With DD-RSH-CAM, we obtain for GaAl7N8 [Cmmm] a computed smallest direct gap of 5.931 eV.
Calculations on AlAuPdMg2 [C2/c, no. 15] with WC (remark: doubtful: it includes the strain energy of another functional's geometry) yield an energy of mixing from Mg2Pd2Al and Mg2Au2Al in the Immm structure of -15.67 meV/atom.